LAK on r²SCAN geometries run on amorphous In-Ga-Zn oxide (In:Ga:Zn = 5:1:3), O atom (bonded to 1 In, 1 Ga and 1 Zn; 3.73 Å from the defect) at interstitial H (charge -1; as a hydroxyl; nearest metals Zn at 2.4 Å, Zn at 2.5 Å, In at 2.5 Å, In at 2.9 Å and In at 3.3 Å) (remark: such values missed their lab check; a learned potential made the glass; it may ionize in a larger cell; metals trap two of the electrons, and in HSE06 such forms are almost never as stable as charge +1; includes a lasting rearrangement of the glass) finished: ¹⁷O C_Q = 4.76 MHz
HSE06 on r²SCAN geometries run on In-Ga-O in the amorphous phase (In:Ga at. ratio 2:1), O atom (bonded to 2 In and 1 Ga at 1.86 to 2.29 Å), defect-free, melt-quenched sample 1 (remark: such values missed their lab check; a learned potential made the glass) finished: ¹⁷O C_Q = 6.00 MHz
HSE06 on r²SCAN geometries run on glassy InGaZnO4, O atom (bonded to 1 In and 2 Ga; 2.37 Å from the defect) at an O vacancy holding two H (charge +2; as one H on metal and a hydroxyl; the missing O was bonded to 2 In and 1 Ga; nearest metals Ga at 1.8 Å, In at 2.1 Å, In at 3.0 Å, Ga at 3.7 Å and Ga at 3.7 Å) (remark: such values missed their lab check; a learned potential made the glass) finished: ¹⁷O C_Q = 5.86 MHz
HSE06 on r²SCAN geometries run on amorphous oxide with a metal composition of In:Ga:Zn = 1:4:1, O atom (bonded to 1 In, 2 Ga and 1 Zn at 1.97 to 2.07 Å), defect-free, melt-quenched sample 1 (remark: such values missed their lab check; a learned potential made the glass) finished: ¹⁷O C_Q = 2.98 MHz
r²SCAN with semicore states run on Ga-Zn-O in the amorphous phase (Ga:Zn at. ratio 1:1), O atom (bonded to 1 Ga and 2 Zn at 1.80 to 1.93 Å) (the lower in coupling of 2 such), defect-free, melt-quenched sample 1 (remark: such values missed their lab check; a learned potential made the glass) finished: ¹⁷O C_Q = 4.68 MHz
HSE06 on r²SCAN geometries run on amorphous oxide with a metal composition of In:Ga:Zn = 10:1:1, O atom (bonded to 3 In and 1 Zn at 2.10 to 2.25 Å), defect-free, melt-quenched sample 3 (remark: such values missed their lab check; a learned potential made the glass) finished: ¹⁷O C_Q = 2.87 MHz
DFT (r2SCAN) run on glassy Ga2O3, O atom (of a hydroxyl; neighbours Ga at 1.89 Å (which has 4 O), Ga at 1.99 Å (5 O); H at 0.985 Å; 0.98 Å from the defect) at interstitial H (charge +1; as a hydroxyl; nearest metals Ga at 2.4 Å, Ga at 2.5 Å, Ga at 2.8 Å, Ga at 3.3 Å and Ga at 3.3 Å) (remark: such values missed their lab check; a learned potential made the glass; includes a lasting rearrangement of the glass; the sign means little, as η is near 1) finished: ¹⁷O C_Q = 5.94 MHz, quadrupolar asymmetry parameter ηQ = 0.93
HSE06 on r²SCAN geometries run on In-Ga-O in the amorphous phase (In:Ga at. ratio 1:1), O atom (bonded to 3 Ga; 2.70 Å from the defect) at an O vacancy holding two H (charge 0; as two H on metals; the missing O was bonded to 1 In and 2 Ga; nearest metals Ga at 1.9 Å, Ga at 2.0 Å, In at 2.2 Å, In at 3.2 Å and Ga at 3.2 Å) (remark: such values missed their lab check; a learned potential made the glass) finished: ¹⁷O C_Q = 6.12 MHz